DFT results

Ba5SrO6 [C2/m] by HSE → energy of formation -2.58 eV per atom
SrMg4 [I4/m] by vdW-DF-cx (remark: doubtful: it includes the strain energy of another functional's geometry) → energy of formation -0.03 eV per atom
V2WGe6 [C222] by SCAN (remark: doubtful: it includes the strain energy of another functional's geometry) → energy of formation -0.11 eV per atom
TiAuAl [F-43m] by HSE (remark: doubtful: it includes the strain energy of another functional's geometry) → energy of formation -0.46 eV per atom
InSb3Se2Te4 [Pm] by r²SCAN+D3(BJ) → energy of formation -0.23 eV per atom
Ti3Ir2NiSi3 [P-62m] by optB86b-vdW (remark: doubtful: it includes the strain energy of another functional's geometry) → energy of formation -0.78 eV per atom
NbB3 [C2/c] by WC (remark: doubtful: it includes the strain energy of another functional's geometry) → energy of formation -0.53 eV per atom
Zr3Ru2NiGa3 [P-62m] by PET-OMat-S (machine-learned potential) → energy of formation -0.61 eV per atom
Sr2SnO4 [P42/ncm] by PBEsol+D3(BJ) (remark: doubtful: it includes the strain energy of another functional's geometry) → energy of formation -2.63 eV per atom
AgCuNiSn [Ama2] by HSE (remark: doubtful: it includes the strain energy of another functional's geometry) → energy of formation -0.02 eV per atom
Zr2NiGeSi [C2/m] by GGA-PBEsol → energy of formation -0.96 eV per atom
CsHgInCl6 [P312] by PET-OMat-S (machine-learned potential) → energy of formation -1.35 eV per atom